Simulation summary

clean W(110), surface W atom (bonded to 10 W, and to Si and Cl of the adsorbate; 0.1 Å above the adsorbate-free surface's top heavy atom) beside reacted Si(nPr)Cl3 (split into C3H7Si (on W) and 3 × Cl (on W)), adsorption density 0.88 nm⁻²
functional: r2SCAN+rVV10
remark: other products may be lower
length of the shortest tungsten–tungsten bond: 2.69 Å
d_max(W–W): 3.32 Å
W(surface)-Si(adsorbate) bond distance: 2.47 Å
W(surface)-Cl(adsorbate) bond distance: 2.59 Å

polar orthorhombic (Pca21) ZrO2 with Ge on 6.25% of the cation sites, (001) film at +1% biaxial strain, one quasi-random Zr30Ge2O64 cell, single domain, axis 1 the long one and 3 along the polarization as counted from fluorite
functional: DFT (LDA)
remark: not checked against measurements
C11: 305 GPa
C22: 368 GPa
C33: 365 GPa
C23: 130 GPa
C13: 105 GPa
C12: 113 GPa

gaseous CH3Br, name: bromomethane
functional: CCSD(T)//ωB97X-D3(BJ)
ionization energy without geometry relaxation: 10.49 eV
adiabatic ionisation potential (AIP): 10.39 eV

Cl/Si₀.₅Ge₀.₅(100)-(2×1) at a coverage of one Cl on each dimer atom, etch step (*Ge)SiCl3 → *GeCl + SiCl2(g) (SiCl2 leaving; once the site has reacted with 2 Cl2), at the Si that starts bonded to Cl at 2.07, Cl at 2.07, Cl at 2.08, Cl at 2.69 and Ge at 2.55 Å, whose 2.07 Å bond breaks, whose 2.55 Å bond breaks, 1.22 nm² cell
functional: r2SCAN+rVV10
remark: includes the strain of a crowded layer; one random arrangement of the alloy
μ⊥(TS) − μ⊥(initial surface) per cell, positive toward the vacuum: 0.05 e Å
Hirshfeld (stockholder) charge of the reacting germanium atom in the activated complex: 0.10 e
Hirshfeld (stockholder) charge of the reacting silicon atom in the activated complex: 0.19 e
Hirshfeld (stockholder) charge of the reacting chlorine atom in the activated complex: -0.14 e

Ir(111) with 1.0×10¹⁴ cm⁻² Cl adsorbed on the terrace, etch step *Ir + *Cl → IrCl(g) (the Ir is an adatom, and takes Cl from the terrace), in-plane supercell area: 1.02 nm2
functional: RPBE//r2SCAN+rVV10
remark: not checked against measurements; the open-shell product is less sure; the saddle may be that of another motion
maximum energy climb along the path through desorption, from any state to a later one: 3.96 eV

BF₃ on hydroxylated monoclinic ZrO₂(-111) with 4.5 bridging OH per nm², associative (non-dissociative) adsorption at 0.75 nm⁻²
functional: RPBE-D3//r2SCAN+rVV10
remark: not checked against measurements; a bond of the surface opens
adsorption energy E_ads (negative = exothermic): -1.52 eV

monoclinic HfO2 (space group P21/c), La on Hf's site, charge +2, spin 3/2, about C1 symmetry, nucleus: Hf with 7 O at 2.05 to 2.18 Å, 7.05 Å from the atom with the most spin
functional: r2SCAN on HSE06 geometries
remark: a lower, rearranged state exists; the isotropic part lacks core polarization
A_iso(¹⁷⁷Hf): -7.95 MHz
b(¹⁷⁷Hf) in A∥ = a + 2b: 0.20 MHz

Rh(111) with adsorbed WCl₅ and no other surface species or termination layer, associative (non-dissociative) adsorption at 1.01 nm⁻²
functional: rev-vdW-DF2
remark: the same calculation in r2SCAN+rVV10 missed its lab check; the clean slab may have lower forms; at best metastable, as a reacted form is lower in r2SCAN+rVV10
adsorption energy E_ads (negative = exothermic): -4.02 eV

CuAu-ordered Ga₀.₅Al₀.₅As, Cd_Al, ordered alloy
functional: DD-RSH-CAM
closest cadmium–arsenic distance, charge state 0: 2.57 Å
displacement of Cd from the lattice site in charge state 0: 0.02 Å
closest cadmium–arsenic distance, charge state -1: 2.59 Å
displacement of Cd from the lattice site in charge state -1: 0.01 Å

gaseous SiF3(OPh), name: trifluoro(phenoxy)silane
functional: B2GP-PLYP-D3(BJ)//ωB97X-D3(BJ)
remark: not checked against measurements; the ion is at best metastable
electron affinity (adiabatic): -0.38 eV
vertical electron detachment energy of the anion: 2.29 eV

pair of neutral Cs and Tl atoms in vacuum, lowest state found, E(AB) − E(A) − E(B)
functional: scalar-relativistic Hartree-Fock
remark: not checked against measurements
interatomic potential energy U(r) at r = 0.9 Å: 614.7 eV
interatomic potential energy U(r) at r = 1 Å: 392.7 eV
interatomic potential energy U(r) at r = 1.1 Å: 254.7 eV

NiCl + Cl⁺ dissociation channel of isolated NiCl₂⁺
functional: ωB97M-V//ωB97X-D3(BJ)
remark: not checked against measurements; a ground state's spin is unsure; spin-contaminated; an electronic state is unsure
fragmentation energy at 0 K: 5.34 eV

Nb₃B₂ (space group P4/mbm, #127)
functional: rev-vdW-DF2
remark: not checked against measurements
ΔfH at T = 298 K within the harmonic approximation: -0.672 eV atom⁻¹

β-Si3N4(0001) with 6.0 NH2 and 6.0 NH per nm², band of the N-H stretch of weakly hydrogen-bonded NH bonded to two Si (2 modes per cell) at the reacting site before the step N-H* + MoCl5 → N-MoCl4* + HCl, 1.5 nm² cell
functional: DFT-PBEsol
remark: not checked against measurements; rough, from few k-points
IIR per cell (in-plane, x + y): 880 km/mol

a-InGaZnO (In:Ga:Zn = 1:1:2), O atom (bonded to 1 In and 3 Zn; 3.17 Å from the defect) at interstitial H (charge -1; as a hydroxyl; nearest metals Zn at 2.4 Å, Zn at 2.5 Å, Zn at 2.6 Å, In at 2.8 Å and Zn at 3.1 Å)
functional: HSE06 on r2SCAN geometries
remark: such values missed their lab check; a learned potential made the glass; it may ionize in a larger cell; metals trap two of the electrons, and in HSE06 such forms are almost never as stable as charge +1
nuclear quadrupole coupling constant C_Q of ¹⁷O: -2.47 MHz

vitreous InGaZnO₄, one H2 molecule, deepest energy well in a single cell, centered 2.04 Å from the closest atom of the undisturbed matrix, with a closest contact of 1.99 Å between H and O
functional: rev-vdW-DF2 on r2SCAN+rVV10 geometries
remark: not checked against measurements; a learned potential made the glass; bonds of the glass change; for the intact gas, which may also react with the glass
solution energy (relative to the free gas, negative if bound): 0.37 eV